{"formula": "ordered BaGa0.5Al0.5", "sg": "R3m", "xc": "PET-OMAD-S (machine-learned potential)", "incompressibility [GPa]": 22}
{"formula": "YTlSTe", "sg": "R3m", "xc": "DFT-PBEsol", "static dielectric constant ε0": 21.2}